Simulation summary

Task: estimate the AM05 result for Ga3Al3AsP5 (Cm) (remark: doubtful: it includes the strain energy of another functional's geometry).
Answer: mixing enthalpy with respect to P1 GaAlAs2 and P1 GaAlP2 3.752 meV/atom